Simulation summary

[GGA-PBEsol] PuOF (space group P4/nmm), (100) surface, 3.9 Å film (remark: doubtful): DOS near E_F (about ±0.2 eV) = 1.859 states/eV per atom, spin polarisation of the electronic states near the Fermi level = 100 %
[LDA] MgY2Sc (space group P4/mmm), (110) facet, 7.4 Å film: DOS near E_F (about ±0.2 eV) = 2.092 states/eV per atom
[WC] Mg4ZnGa, (110)-cut slab, about 12 Å thick, with In for the outermost Ga (remark: doubtful): DOS near E_F (about ±0.2 eV) = 0.467 states/eV per atom
[LDA] TaAs2, (101) film, about 10 Å thick, with Si for the outermost As: DOS near E_F (about ±0.2 eV) = 0.419 states/eV per atom
[r²SCAN] Ti6RuCu5 (space group Cmm2), (010) facet, 6.5 Å film: DOS near E_F (about ±0.2 eV) = 0.726 states/eV per atom
[GGA-PBEsol] Hf4FeSi (space group P4/mcc), (101) facet, 4.1 Å film: DOS near E_F (about ±0.2 eV) = 1.136 states/eV per atom
[GGA-PBEsol] Pt5Ni, (010)-cut slab, about 12 Å thick, with Cu for the outermost Pt (remark: doubtful): DOS near E_F (about ±0.2 eV) = 1.264 states/eV per atom
[HISS] Ta5Pt (space group C2/m), (100) facet, 19.3 Å film: DOS near E_F (about ±0.2 eV) = 0.521 states/eV per atom